Computed values

## HfSSe (space group P$\bar{6}$m2, no. 187), Cl-on-Se substitution ($\mathrm{Cl_{Se}}$), 1 of 8 replaced
r2SCAN+D3(BJ) results
lattice constant a: 3.563 Å
c-axis lattice parameter: 12.66 Å
average bond length at the dopant site (3 nearest neighbors): 2.666 Å
relative change in volume per atom: -1.460 %

## orthorhombic-II zirconium dioxide
r²SCAN results
lattice constant a: 5.577 Å
unit-cell edge length b: 3.349 Å
c-axis lattice parameter: 6.497 Å
density ρ: 6.744 g cm⁻³
⟨d$_{NN}$⟩: 2.151 Å
mean nearest-neighbour (NN) distance of oxygen for a coordination number of 3: 2.199 Å
experimental value: ZrO2 (phase not stated): density = 5.8 g/cm³ (engineering ceramic)

## ordered Ta$_{0.5}$Nb$_{0.5}$C (space group P$\bar{6}$m2, no. 187)
PBE results
lattice constant a: 3.146 Å
c-axis lattice parameter: 10.74 Å

## ordered Ga$_{0.5}$Al$_{0.5}$Sb (space group R3m, no. 160)
PBE results
lattice constant a: 4.400 Å
c-axis lattice parameter: 21.53 Å

## SnGe2SeTe2 (space group P3m1), S substituting for Se, 1 in 4
rev-vdW-DF2 results
lattice constant a: 4.205 Å
c-axis lattice parameter: 10.71 Å
average bond length at the dopant site (6 nearest neighbors): 2.849 Å
relative change in volume per atom: -0.826 %

## FeCoNi (space group Imm2, no. 44)
PBEsol results
lattice constant a: 2.439 Å
unit-cell edge length b: 3.522 Å
c-axis lattice parameter: 7.454 Å
density ρ: 8.998 g cm⁻³
⟨d$_{NN}$⟩: 2.439 Å
min. internuclear distance: 2.439 Å

## FeCo5 (space group Cm), Ru substituting for Co (site 6 of 10), 5% Ru
PBEsol results
lattice constant a: 12.82 Å
unit-cell edge length b: 2.471 Å
c-axis lattice parameter: 9.096 Å
average bond length at the dopant site (12 nearest neighbors): 2.477 Å

## TaW$_3$S$_8$ (space group P$\bar{6}$m2, no. 187), Sb-on-S substitution ($\mathrm{Sb_{S}}$) (site 1 of 4), 4.17% Sb doping
PBE+D3(BJ) results
lattice constant a: 3.197 Å
c-axis lattice parameter: 24.26 Å
average bond length at the dopant site (3 nearest neighbors): 2.791 Å
relative change in volume per atom: 0.945 %

## ScInAlN$_3$ (space group P3m1, no. 156)
PBEsol results
lattice constant a: 3.120 Å
c-axis lattice parameter: 7.601 Å
density ρ: 5.928 g cm⁻³
⟨d$_{NN}$⟩: 2.170 Å
min. internuclear distance: 2.110 Å

## GeSb$_2$S$_4$ (space group R3m, no. 160)
rev-vdW-DF2 results
lattice constant a: 3.864 Å
c-axis lattice parameter: 37.68 Å

## ordered In$_{0.5}$Al$_{0.5}$N (space group Pna2$_1$, no. 33), O-on-N substitution ($\mathrm{O_{N}}$) (site 2 of 2), 6.25% O doping
r²SCAN results
lattice constant a: 5.713 Å
unit-cell edge length b: 6.673 Å
c-axis lattice parameter: 5.387 Å
average bond length at the dopant site (2 nearest neighbors): 1.887 Å
relative change in volume per atom: 0.842 %

## magnesium antimonide (space group C2/m, no. 12)
PBE results
lattice constant a: 7.950 Å
unit-cell edge length b: 4.604 Å
c-axis lattice parameter: 7.273 Å
density ρ: 3.948 g cm⁻³
⟨d$_{NN}$⟩: 2.901 Å
mean nearest-neighbour (NN) distance of antimony for a coordination number of 7: 2.981 Å
experimental value: Mg3Sb2 (α, P-3m1): density = 4.01 g/cm³ (calculated from X-ray cell)

## Hf$_4$Co$_7$Ge$_6$ (space group Im$\bar{3}$m, no. 229)
PBE results
lattice constant a: 7.852 Å

## Fe$_2$PtNi$_9$ (space group Cmmm, no. 65), Al-on-Ni substitution ($\mathrm{Al_{Ni}}$) (site 4 of 4), 11.1% Al doping
PBEsol results
lattice constant a: 5.017 Å
unit-cell edge length b: 14.99 Å
c-axis lattice parameter: 3.563 Å
average bond length at the dopant site (12 nearest neighbors): 2.508 Å
relative change in volume per atom: 1.764 %

## Bi$_2$Sb$_4$Se$_3$Te$_6$ (space group C2/m, no. 12)
PBE+D3(BJ) results
lattice constant a: 19.75 Å
unit-cell edge length b: 4.215 Å
c-axis lattice parameter: 13.83 Å
density ρ: 6.990 g cm⁻³
⟨d$_{NN}$⟩: 2.988 Å
∠(a, c) of the conventional cell: 128.1 deg

## Ta3Nb3Ru2C4 (space group P-3m1), Ge substituting for Ru, 25% Ge
PBE results
lattice constant a: 3.131 Å
c-axis lattice parameter: 18.59 Å
average bond length at the dopant site (12 nearest neighbors): 2.960 Å
relative change in volume per atom: 0.313 %